First-principles data

| compound | symmetry | system | method | result |
|---|---|---|---|---|
| orthorhombic SnIr₄P₁₁ | #25 | closely spaced dopants | PBEsol | pairwise interaction energy ΔE_int (positive = repulsive) 0.078 eV |
| tetragonal Rh₅Mg₄Ge | #123 | - | r²SCAN+D3(BJ)-ATM+SOC | mean density of states in a window of roughly ±0.2 eV centred on EF 0.387 states/eV per atom |